Computed values

With GGA-PBEsol, we obtain for W2Ru7Co (P3m1) (+2.25% shear strain between [1-100] and [0001]) a net magnetization of 0.0 μB/atom.